DFT results

Compound, Space group, Functional, Result
Ca3LaTe4, Cmmm, r²SCAN+rVV10, band center ε_5p − E_F of occupied Te states -3.85 eV
V4Cr3Fe2, P-3m1, DFT-r2SCAN, maximum local spin magnetic moment μ_spin within a sphere 2.28 μB
CsUO3F, P21/m, r²SCAN shifted to the HSE06 gap, direct absorption onset at α = 1 μm⁻¹ 4.07 eV; calculated absorption edge offset above E_g 0.07 eV; direct absorption onset at α = 10 μm⁻¹ 4.25 eV; α_direct at λ = 589 nm 0.00 per μm; ideal PCE at 0.5 μm absorber thickness (direct transitions only) 0.0 %
C11H11NO2, P21/m, DFT-HSE06, calculated energy gap 3.90 eV
La3NpO6Cl3, P63/m, DFT-r2SCAN, total magnetic moment per atom 0.00 μB/atom
SrMg2InGa, I4mm, DFT-r2SCAN, volume 26.0 Å³/atom
Pr21Fe8C12Bi7, Fm-3m, DFT-r2SCAN, ratio of absorption cross-section to particle volume for a small sphere suspended in water at wavelengths of 400 to 700 nm 13 μm²/μm³; ratio of absorption cross-section to particle volume for a small sphere suspended in water at wavelengths of 700 to 1350 nm 6.2 μm²/μm³
Ca3Bi2O, Cmcm, r²SCAN+rVV10, electronic density of states at the Fermi level N(E_F) 0.13 per eV per atom
Y3Mg2Au3, P63/mcm, DFT-r2SCAN, shortest Mg–Mg distance 2.89 Å; shortest Y–Au bond length 2.93 Å
LaPd6Au5, Immm, DFT-r2SCAN, Re ε_r at 633 nm wavelength -2.3; imaginary permittivity ε″ at 633 nm 20
Bi2SbTe3, P-3m1, DFT-HSE06, calculated band gap in the presence of spin-orbit coupling 0.00 eV
CdInPSe, R3m, r²SCAN+rVV10, mean Bader basin volume V_Bader of Cd 21.9 Å^3; mean Bader basin volume V_Bader of In 21.8 Å^3; mean Bader basin volume V_Bader of P 30.3 Å^3; mean Bader basin volume V_Bader of Se 33.3 Å^3
FrFeBr4, P21/c, r²SCAN+U+rVV10, volume 35.6 Å³/atom
YPt9Al2, P4/mmm, DFT-r2SCAN, bulk modulus 222 GPa
omega-phase zirconium, -, DFT-r2SCAN, Zr 4d orbital occupancy per atom 3.1; band center ε_4d − E_F of occupied Zr states -1.54 eV
Sr3La3YTe8, R-3m, r²SCAN+rVV10, bulk modulus 41 GPa
Zr2Pd4ZnAl, P-3m1, DFT-r2SCAN, product of resistivity and electron mean free path along the least favourable axis 14.2 ×10⁻¹⁶ Ω m²
ordered Na1.5Li1.5MnCO7P, P1, r²SCAN+U, average electron effective mass 0.63 m_e
Y3Co4Ni2, P-6m2, DFT-r2SCAN, product of resistivity and electron mean free path along the least favourable axis 71.2 ×10⁻¹⁶ Ω m²; charge-current spin polarization P_j 10 %
Tm3Ru, Pnma, DFT-r2SCAN, Re ε_r at 633 nm wavelength 2.8; imaginary permittivity ε″ at 633 nm 21
natisite-type lithium titanium silicate, -, DFT-r2SCAN, bulk modulus 114 GPa
K6HBr3Cl2, C2/m, r²SCAN+rVV10, energy separation between the two highest valence bands 1.19 eV
C2H5Cl3O, Pca21, r²SCAN+rVV10, hydrostatic pressure coefficient of the energy gap -27.7 meV/GPa; calculated volumetric deformation potential of the energy gap 0.24 eV; calculated logarithmic volume derivative of the minimum direct bandgap 0.23 eV; bulk modulus −V(∂P/∂V) 8.6 GPa
FrLiCdO2, C2/m, DFT-HSE06, calculated E_g (direct) 2.60 eV; calculated band gap in the presence of spin-orbit coupling 2.48 eV; calculated smallest direct gap including spin–orbit coupling (SOC) 2.58 eV
La3CoSn2, Pnma, DFT-r2SCAN, mean Bader basin volume V_Bader of La 26.7 Å^3; mean Bader basin volume V_Bader of Co 21.6 Å^3; mean Bader basin volume V_Bader of Sn 39.2 Å^3
BaPd4Si4, I4/m, DFT-r2SCAN, product of resistivity and electron mean free path along the least favourable axis 89.9 ×10⁻¹⁶ Ω m²
K3AsS3, P213, r²SCAN+rVV10, G 10.2 GPa; Young's modulus E 26.1 GPa; lateral contraction ratio ν 0.28; crystal density 2.39 g/cm^3; bulk modulus −V(∂P/∂V) 19.8 GPa; universal elastic anisotropy index 0.00
Sr2Ni3RhSn4, P-4m2, DFT-r2SCAN, CIE L* 78; CIE 1976 a* coordinate 1; colour coordinate b* 10; C* 10
CaY2MoO6, P1, r²SCAN+U, volume 13.7 Å³/atom
Ti6VAl3, P21/m, DFT-r2SCAN, total magnetic moment per atom 0.00 μB/atom
KHgPd2F8, P-1, DFT-r2SCAN, volume 15.3 Å³/atom
SrCuHgF6, C2, DFT-r2SCAN, Cu magnetic moment 0.77 μB